Computed values

compound; space group; case; theory; remark; result
quartz (silicon dioxide); P3_221, trigonal; complex of Hf substituting for Si and an O vacancy defect, net magnetization 1 μB (q = +1), 0 μB (q = 0); r2SCAN; "one charge is never the lowest (negative U); such energies were too low in their lab check"; "Eem for electron capture at q = +1 (vertical, if radiative) 3.27 eV; vertical optical ionization energy, electron to the conduction band, initial charge state 0 6.17 eV; vertical luminescence energy for valence-band hole capture, initial defect charge 0 0.44 eV; vertical photoionization energy for hole emission from charge state +1 3.33 eV"
monoclinic zirconium oxide; -; S substituting for O, 3-fold Zr-coordinated O site, mean distance 2.09 Å, total magnetic moment 0 μB for q = +6 and 1 μB for q = +5, metastable configuration for q = +6; HSE06; "it has rearranged away from the named sites; one charge is never the lowest (negative U); an unsure charge correction; such energies were too low in their lab check"; Eem for electron capture at q = +6 (vertical, if radiative) 0.87 eV